First-principles data

When a neutral Sb vacancy (site 1 of 3) in In2Al2PSb3 (space group Pm) (32-atom cell, from the pure elements) is calculated with PET-OMat-S (machine-learned potential), the defect formation enthalpy ΔHf is 1.21 eV.
We ran DFT-PBEsol on a neutral xenon interstitial (Xe_i) in ordered YGa0.75Al0.25 (space group Pmm2, #25) (supercell size: 32 atoms, reference: pure elements) and found that its defect formation enthalpy ΔHf is 5.12 eV.
We ran DFT-r2SCAN on neutral antisite yttrium on the aluminum sublattice (Y_Al) (12-fold site) in YMn4Al8 (space group I4/mmm, #139) (supercell size: 26 atoms, reference: pure elements) and found that its defect formation enthalpy ΔHf is 3.04 eV.
When neutral antisite scandium on the ruthenium sublattice (Sc_Ru) in ScRu2Ga2 (space group P4/mbm, #127) (supercell size: 30 atoms, reference: pure elements) is calculated with DFT-PBEsol (remark: doubtful: the cell's symmetry or starting geometry may have kept it from a lower structure), the defect formation enthalpy ΔHf is 0.54 eV.
We ran rSCAN on a neutral carbon monovacancy (v_C) in VW2CN2 (space group P3m1, #156) (supercell size: 24 atoms, reference: pure elements) (remark: doubtful: it includes the strain energy of another functional's geometry) and found that its defect formation enthalpy ΔHf is 2.35 eV.
We ran optPBE-vdW on neutral antisite antimony on the tellurium sublattice (Sb_Te) in USbTe (space group P4/nmm, #129) (supercell size: 24 atoms, reference: pure elements) (remark: doubtful: it includes the strain energy of another functional's geometry) and found that its defect formation enthalpy ΔHf is 0.91 eV.
We ran DFT-HSE06 on neutral interstitial selenium (Se_i) in V4AlSe8 (space group F-43m, #216) (supercell size: 26 atoms, reference: pure elements) (remark: doubtful: it includes the strain energy of another functional's geometry) and found that its defect formation enthalpy ΔHf is 1.10 eV.
We ran DFT-HSE06 on a neutral H interstitial in Ba2CuO4 (space group I4/mmm) (35-atom cell, from the pure elements) (remark: doubtful: it includes the strain energy of another functional's geometry) and found that its defect formation enthalpy ΔHf is -1.82 eV.
We ran DFT-PBEsol on a neutral O vacancy (site 3 of 4) in Mg6CdZnO8 (space group C2/m) (32-atom cell, from the pure elements) and found that its defect formation enthalpy ΔHf is 4.33 eV.
When a neutral Ge vacancy in IrGeP (space group Pmn21) (24-atom cell, from the pure elements) is calculated with r2SCAN+SOC (remark: doubtful: it includes the strain energy of another functional's geometry), the defect formation enthalpy ΔHf is 2.70 eV.
We ran PET-OMAD-S (machine-learned potential) on neutral antisite lanthanum on the iridium sublattice (La_Ir) (site 3 of 3) in La2Ir4RhGe3 (space group P-4m2, #115) (supercell size: 30 atoms, reference: pure elements) and found that its defect formation enthalpy ΔHf is 0.82 eV.
When a neutral iridium monovacancy (V_Ir) (site 1 of 3) in La2Ir4CuGa3 (space group P-4m2, #115) (supercell size: 30 atoms, reference: pure elements) is calculated with r2SCAN+SOC (remark: doubtful: it includes the strain energy of another functional's geometry), the defect formation enthalpy ΔHf is 1.51 eV.